First-principles data

Formula; System; Functional; Remark; Length of the new O-Hf bond in the product [Å]
a-HfO2 slab with 6.7 surface OH per nm²; "reaction C2H5S* + H2O → EtSH + OH* at a full inhibitor layer of ethanethiol (bound by EtSH + OH* → C2H5S* + H2O; 3.3 per nm²), 1.19 nm² surface unit cell"; r²SCAN+rVV10; "one patch of a glass that a learned potential made; the reference surface relaxed to a lower form"; 2.40